{"compound": "interstitial H at the coincidence interface of Al3Sc(111) with two sheets of graphene", "system": "one solute atom per 0.87 nm², matched at 3:16 surface cells, rotated by 30°, graphene strained by 1.8% and 1.8%", "method": "r2SCAN+rVV10", "remark": "not checked against measurements; an idealized interface, with no sites tried inside the graphene", "free-surface segregation energy from an interstitial site in bulk Al3Sc (negative if bound) (solute on the graphene fracture surface) [eV]": 0.68}
{"compound": "interstitial H atom at the TiN(111)/Al3Sc(111) coincidence interface with Ti termination on the TiN side", "system": "one solute atom per 0.87 nm², matched at 1:4 surface cells, rotated by 0°, TiN strained by -3.4% and -3.4%", "method": "r2SCAN meta-GGA", "remark": "not checked against measurements; an idealized interface, with no sites tried inside the TiN; the conductor would break within itself first", "free-surface segregation energy from an interstitial site in bulk Al3Sc (negative if bound) (solute on the TiN fracture surface) [eV]": -2.03}